Crystal & Space group & Theory & Density [g/cm³] & Energy above competing phases [meV/atom] \\
\hline
Bi2AlCrO6 & Pc & r²SCAN+U & 8.52 & 41 \\